Crystal & Space group & Case & Method & Remark & Defect formation enthalpy ΔH$_{f}$ [eV] \\
\hline
tetragonal HgCuBa$_{2}$S$_{4}$ & #123 & neutral Hg-on-S antisite defect (Hg$_\text{S}$) (5-fold site), 32-atom supercell, referenced to the pure elements & r²SCAN & - & 1.92 \\
orthorhombic HAlSe$_{2}$ & #62 & neutral H vacancy (V$_\text{H}$), 32-atom supercell, referenced to the pure elements & SevenNet-0+D3(BJ) (machine-learned potential) & - & 0.42 \\
monoclinic GaIn$_{4}$P$_{5}$ & #8 & neutral Ga-on-In antisite defect (Ga$_\text{In}$) (site 3 of 4), 30-atom supercell, referenced to the pure elements & GGA-PBE & doubtful & -0.29 \\
orthorhombic Sb$_{2}$Te$_{3}$ & #62 & neutral Sb self-interstitial (Sb$_\text{i}$), in the antimony-rich limit, using a cell of 40 atoms & SevenNet-l3i5 (machine-learned potential) & doubtful: it includes the strain energy of another functional's geometry & 1.57 \\
tetragonal SnMg$_{2}$SiN$_{4}$ & #82 & neutral Si vacancy (V$_\text{Si}$), 32-atom supercell, referenced to the pure elements & PET-OMat-S+D3(BJ) (machine-learned potential) & - & 11.97 \\
zinc-blende InN & - & neutral N self-interstitial (N$_\text{i}$), in the nitrogen-rich limit, using a cell of 32 atoms & PW91 & doubtful: it includes the strain energy of another functional's geometry & 3.78 \\
orthorhombic InGaAsSb & #25 & neutral As-on-Sb antisite defect (As$_\text{Sb}$), 32-atom supercell, referenced to the pure elements & PBEsol+D3 & doubtful: it includes the strain energy of another functional's geometry & -0.37 \\
rhombohedral Si$_{6}$C$_{5}$Ge & #146 & neutral Si vacancy (V$_\text{Si}$) (site 1 of 4), 24-atom supercell, referenced to the pure elements & rSCAN & doubtful: it includes the strain energy of another functional's geometry & 5.02 \\
fluorite-type CoSi$_{2}$ & - & neutral Si-on-Co antisite defect (Si$_\text{Co}$), in the cobalt-rich limit, using a cell of 24 atoms & GGA-PBE & doubtful: it includes the strain energy of another functional's geometry & 3.21 \\
monoclinic ZrHfSe$_{2}$Te$_{2}$ & #10 & neutral Zr vacancy (V$_\text{Zr}$), 24-atom supercell, referenced to the pure elements & PET-OMat-S (machine-learned potential) & doubtful: it includes the strain energy of another functional's geometry & 4.89 \\
θ-Al$_{2}$O$_{3}$ & #12 & neutral Li interstitial (Li$_\text{i}$), in the aluminum-rich limit, using a cell of 30 atoms & SevenNet-0 (machine-learned potential) & - & 1.79 \\
tetragonal Co$_{2}$P & #139 & neutral P vacancy (V$_\text{P}$), Co-rich chemical potentials, 24 atoms per supercell, biaxial ε$_{∥}$ = +1.5% in (001) & LDA & - & 4.60 \\